initially bare monoclinic HfO2(-111), then modified (added HCl: 3.1 per nm²), recoil ejection of Cl from the surface, 6.016 eV primary knock-on atom Cl in the topmost position, 1 Cl–Hf bond to the slab, directed along the normal toward vacuum, 1.31 nm² cell, 0 K, one simulation / r2SCAN molecular dynamics (remark: the fragment may still share charge with the slab where its flight was stopped) / greatest force pulling the Cl back 1.90 eV/Å / rise of the Cl at the greatest force 0.65 Å / angle of its flight from the normal (as the Cl comes clear) 2 degrees / kinetic energy of its lateral motion (as the Cl comes clear) 0.00 eV / kinetic energy of the slab (as the Cl comes clear) 0.19 eV / largest displacement in the slab (as the Cl comes clear) 0.41 Å
H-terminated Si(100)-(2×1) (one H per dimer atom) after addition of 0.8 HCl per nm², recoil ejection of Cl from the surface, 5.014 eV primary knock-on atom Cl in the topmost position, 1 Cl–Si bond to the slab, directed along the normal toward vacuum, 1.18 nm² cell, 0 K, one simulation / r2SCAN molecular dynamics / greatest force pulling the Cl back 2.51 eV/Å / rise of the Cl at the greatest force 0.60 Å / angle of its flight from the normal (as the Cl comes clear) 19 degrees / kinetic energy of its lateral motion (as the Cl comes clear) 0.07 eV / kinetic energy of the slab (as the Cl comes clear) 0.29 eV / largest displacement in the slab (as the Cl comes clear) 0.29 Å
initially bare Ru(0001), then modified (added Cl: 7.9 per nm²), recoil ejection of Cl from the surface, kick along the outward normal to the Cl atom, which has 3 Cl-Ru bonds to the surface and is outermost, 0.76 nm² cell at 0 K, one trajectory after a recoil of 3.513 eV / r2SCAN molecular dynamics / greatest force pulling the Cl back 1.90 eV/Å / rise of the Cl at the greatest force 0.58 Å / angle of its flight from the normal (as the Cl comes clear) 11 degrees / kinetic energy of its lateral motion (as the Cl comes clear) 0.02 eV / kinetic energy of the slab (as the Cl comes clear) 0.12 eV / largest displacement in the slab (as the Cl comes clear) 0.30 Å
Ge(100)-(2×1), with one Cl on each dimer atom, recoil ejection of Cl from the surface, kick along the outward normal to the Cl atom, which has 1 Cl-Ge bond to the surface and is outermost, 1.28 nm² cell at 0 K, one trajectory after a recoil of 4.043 eV / r2SCAN molecular dynamics / greatest force pulling the Cl back 2.43 eV/Å / rise of the Cl at the greatest force 0.58 Å / angle of its flight from the normal (as the Cl comes clear) 23 degrees / kinetic energy of its lateral motion (as the Cl comes clear) 0.06 eV / kinetic energy of the slab (as the Cl comes clear) 0.19 eV / largest displacement in the slab (as the Cl comes clear) 0.48 Å